Within DFT-PBEsol, ZnFeGa4O8 (F-43m) (at 9 GPa) is found to have a magnetic moment of 0.3 μB per atom.

monoclinic ordered GeS₀.₅Se₀.₅ (P2₁/c) was studied in rev-vdW-DF2, where its density equals 4.785 g/cm³, its mean distance to the nearest neighbour equals 2.490 Å, its lattice constant a equals 5.761 Å, its lattice constant b equals 10.83 Å, its lattice constant c equals 5.750 Å and its β of the conventional cell equals 97.48 °.